According to DFT-r2SCAN, La₃N₃Zn₂ in I4/mmm has an enthalpy of formation of -1.1 eV per atom. According to DFT-r2SCAN, B₄GeNTi₄ in R3m has a volume of 10 Å³ per atom. At the r²SCAN+D4 level, F₂NY₂ in P-3m1 shows a shear modulus of 66 GPa and a Young's modulus of 167 GPa. According to DFT-r2SCAN, Co₃Fe₁₀Si₁₁ in P3 has a magnetization M of 0.6 μB/atom.